Simulation summary

## clean rhodium (111) surface, reaction Cl* + AlMe2* → AlMe2Cl (ligand's removal by a reducing agent's fragment; following AlMe2Cl → AlMe2* + Cl*; the grafted Al is bonded to three Rh of the surface), 0.99 nm² cell
r²SCAN+rVV10 results
remark: r2SCAN+rVV10's magnetism here may be an artefact
Bader charge of the reacting Al atom at the transition state: 2.25 e
Bader charge of the reacting C atom at the transition state: -0.43 e
Bader charge of the reacting Cl atom at the transition state: -0.57 e

## otherwise clean AlSb(110), reaction CH3* + H* → CH4(g) (recombinative desorption) at two top atoms that face each other across a trough (Al-CH3 and Sb-H), 1.61 nm² cell
r²SCAN+rVV10 results
Bader charge of the reacting Al atom at the transition state: 1.88 e
Bader charge of the reacting Sb atom at the transition state: -1.40 e
Bader charge of the reacting H atom at the transition state: 0.07 e
Bader charge of the reacting C atom at the transition state: -0.69 e

## clean AlN(10-10) surface, reaction NH2N(CH3)2(g) → NH2* + N(CH3)2* (dissociative adsorption; NH2 goes to the N atom and N(CH3)2 to the Al atom) at two top atoms that face each other across a trough (bare Al and bare N), 1.23 nm² cell
r²SCAN+rVV10 results
remark: charges from the smooth valence density
Bader charge on the reacting Al atom in the transition state: 2.43 e